First-principles data

When the neutral nitrogen vacancy (site 1 of 4) in vanadium tungsten nitride (V$_3$W$_3$N$_4$) (P4mm, No. 99) (supercell of 40 atoms) is calculated with v2-sregTM, the electronic density of states near the Fermi level (within about 0.4 eV) is 0.508 states/eV per atom.